DFT results

| Formula | System | Theory | Remark | Mean energy E_d − E_v of the Hf-derived d level within the conduction band [eV] | Bottom of the Hf d level in the conduction band, measured from the valence band maximum [eV] | Upper edge of the Hf d level in the conduction band relative to the VBM [eV] | Degree of filling of the Hf d-derived band lying in the conduction band [%] | Degree of localisation on Hf of the Hf d level in the conduction band [%] |
|---|---|---|---|---|---|---|---|---|
| MgZnO2:Hf (space group Pmc2₁) with Hf substituting 12.5% of Mg, [Hf_Mg] = 2.6×10²¹ cm⁻³ | ordered alloy, charge-neutral dopants repeated periodically, cell at the pristine-host r2SCAN lattice, dopant site symmetry m (Cs), spin-orbit omitted | LAK on r2SCAN geometries | not checked against measurements; the host is distorted throughout the cell | 6.65 | 5.42 | 9.70 | 0.0 | 42 |